First-principles data

crystal  space group  case  theory  Mg–Ge distance to the 4 nearest Ge neighbors [Å]  force constant k of the Mg–Ge stretch (4 nearest Ge atoms) [eV/Å²]
zinc-blende GeSi  F-43m  Mg on Si's site, ordered model, charge -2  GGA-PBEsol  2.49  6.3